Calculated properties

Rh6PbGe4 [P-6m2], (20-21) surface; learned potential, on a structure that it relaxed and DFT didn't; nitrogen adatom adsorption energy E$_{ad}$ predicted by an ML potential on its own relaxed structure -0.22 eV; oxygen adatom adsorption energy E$_{ad}$ predicted by an ML potential on its own relaxed structure 0.50 eV; difference in adsorption energies E$_{ad}$(N) − E$_{ad}$(O) predicted by an ML potential on its own relaxed structures -0.72 eV
NiPZr(210) surface [Pnma]; PET-MAD, on a structure that it relaxed and DFT didn't; nitrogen adatom adsorption energy E$_{ad}$ predicted by an ML potential on its own relaxed structure -0.88 eV